Simulation summary

DD-r2SCANH gives monoclinic C2H6Zn (P21/c, No. 14) a computed band gap Eg of 7.0 eV.
PBEsol predicts that pseudobrookite-type O5Sc2Ti ((001)-plane biaxial strain: +2.4%) has a computed band gap Eg of 3.1 eV.
HSE06 gives orthorhombic Co5Cu (Cmmm, No. 65) (+2.25% (100) biaxial strain, out-of-plane dimension fixed) a computed band gap Eg of 0.0 eV.
GW (G₀W₀@PBE) gives rhombohedral CNNaO (R3m, No. 160) a computed band gap Eg of 7.6 eV.
DD-RSH-CAM predicts that tetragonal Cl4F2K2S (I4/mmm, No. 139) has a computed band gap Eg of 4.2 eV.
mBEEF predicts that orthorhombic CaCoIn (Pnma, No. 62) has a computed band gap Eg of 0.0 eV.
PBEsol gives monoclinic AsGa3In2P4 (Cm, No. 8) a computed band gap Eg of 0.8 eV.
HSE06 predicts that tetragonal Al2Ga2N5Sc (I-4m2, No. 119) has a computed band gap Eg of 3.7 eV.
HISS+SOC predicts that monoclinic Ge2NiPd (P21/m, No. 11) has a computed band gap Eg of 0.0 eV.
PBEsol gives trigonal Al4CuNi (P3m1, No. 156) a computed band gap Eg of 0.0 eV.
PBEsol+DMFT gives orthorhombic Bi2FeO8Rh (Cmmm, No. 65) a computed band gap Eg of 0.4 eV.
r²SCAN gives tetragonal Ag4Cu4Ir (I4/mmm, No. 139) a computed band gap Eg of 0.0 eV.
AM05 gives Ba2CoOsO6 (Fm-3m) (remark: not the ground state) a computed band gap Eg of 0.0 eV.
PBEsol predicts that cubic barium hexaboride (BaB6) (Pm-3m, No. 221) has a computed band gap Eg of 0.0 eV.
optB86b-vdW predicts that monoclinic Cu2Se3Si (Cm, No. 8) (Cm-type order, 50% pairs of dissimilar atoms) has a computed band gap Eg of 0.0 eV.
HSE06 predicts that monoclinic AlCl4Hg2Tl (Cm, No. 8) has a computed band gap Eg of 2.0 eV.